formula	case	theory	remark	ΔE_TS (vs. separated reactants) [eV]	energy barrier with respect to the adsorbed state [eV]	energy change of reaction from isolated reactants to adsorbed products [eV]	reaction energy from the separated reactants to the separated products [eV]
amorphous SiO2 with 4.1 OH per nm²	reaction O-H* + Zr(NMe2)4 → O-Zr(NMe2)3* + HNMe2 (Zr(NMe2)4 = tetrakis(dimethylamido)zirconium) at a full inhibitor layer of (dimethylamino)trimethylsilane (bound by SiMe3(NMe2) + H* → SiC3H9* + C2H7N; 2.8 per nm²), 1.45 nm² cell	ωB97M-V//r²SCAN+rVV10	not checked against measurements; one patch of a glass that a learned potential made; the slab has a lower form	0.63	1.51	-0.46	-0.08